RhSn4(110) surface (Ccce, No. 68), 5.5-Å-thick slab | HSE06 (remark: doubtful: it includes the strain energy of another functional's geometry) | surface energy: 0.57 J/m²
Zr4IrGa(100) surface (I422, No. 97), 16.5-Å-thick slab | HSE06 (remark: doubtful: it includes the strain energy of another functional's geometry) | surface energy: 2.01 J/m²
La2Pd6Zn(10-10) surface (P-3m1, No. 164), 9.9-Å-thick slab | HSE06 (remark: doubtful: it includes the strain energy of another functional's geometry) | surface energy: 1.32 J/m²
RhNbO4(010) surface (P2/c, No. 13), 5.7-Å-thick slab | r2SCAN+D3(BJ) | surface energy: 1.75 J/m²
NaCl-type USb(001) surface, 9.1-Å-thick slab | MACE-MPA-0 (machine-learned potential) | surface energy: 0.77 J/m²
SnPtGe(110) surface (F-43m, No. 216), 11.0-Å-thick slab | optB88-vdW | surface energy: 0.72 J/m²
W5Ag2 (C2/m), (110) surface, 8.7 Å film | HSE12s (remark: doubtful: it includes the strain energy of another functional's geometry) | surface energy: 2.94 J/m²
NiBi4(100) surface (P4/nbm, No. 125), 9.7-Å-thick slab | r²SCAN (remark: doubtful) | surface energy: 0.37 J/m²
LaRhIn2 (Cmcm), (001) surface, 15.8 Å film | r²SCAN | surface energy: 1.17 J/m²
Ru2CoAl3 (P4/mmm), (101) surface, 8.4 Å film | HSE06 (remark: doubtful: it includes the strain energy of another functional's geometry) | surface energy: 2.40 J/m²
BaIrNiSi2 (I-4m2), (100) surface, 4.0 Å film | GGA-PBEsol | surface energy: 1.36 J/m²
V7Si (I4/mmm), (100) surface, 10.5 Å film | HSE06 (remark: doubtful: it includes the strain energy of another functional's geometry) | surface energy: 2.71 J/m²
Pt3In(0001) surface (P6_3/mmc, No. 194), 4.6-Å-thick slab | LDA (remark: doubtful: it includes the strain energy of another functional's geometry) | surface energy: 1.68 J/m²
La2Al2Ge (Cmcm), (100) surface, 4.1 Å film | rMS-RPBEl (remark: doubtful: it includes the strain energy of another functional's geometry) | surface energy: 0.94 J/m²
Ba3Zn4Ge2(110) surface (C2/m, No. 12), 12.4-Å-thick slab | GGA-PBEsol | surface energy: 0.83 J/m²
ScPdAg(010) surface (Cmcm, No. 63), 13.7-Å-thick slab | LDA (remark: doubtful: it includes the strain energy of another functional's geometry) | surface energy: 1.90 J/m²
VAu8 (I4/mmm), (001) surface, 4.0 Å film | GGA-PBEsol (remark: not the ground state) | surface energy: 1.34 J/m²
Cd3Hg2Se5(11-20) surface (R3m, No. 160), 6.5-Å-thick slab | GGA-PBEsol | surface energy: 0.31 J/m²
Zn5Se2Te3(100) surface (Imm2, No. 44), 8.3-Å-thick slab | GGA-PBEsol | surface energy: 0.34 J/m²
ScZr5Rh6(010) surface (Cmmm, No. 65), 20.7-Å-thick slab | mBEEF (remark: doubtful: it includes the strain energy of another functional's geometry) | surface energy: 1.44 J/m²
MgHg2SSe2(110) surface (Cmc2_1, No. 36), 12.6-Å-thick slab | r²SCAN | surface energy: 0.35 J/m²
CrAl2 (I41/amd), (001) surface, 11.5 Å film | LDA (remark: doubtful: it includes the strain energy of another functional's geometry) | surface energy: 1.91 J/m²
ScZn2Ga2(100) surface (I4/mmm, No. 139), 7.8-Å-thick slab | OFR2 (remark: doubtful: it includes the strain energy of another functional's geometry) | surface energy: 1.39 J/m²
TlNiGaF6 (P312), (11-20) surface, 10.4 Å film | PET-OMat-S (machine-learned potential) | surface energy: 0.45 J/m²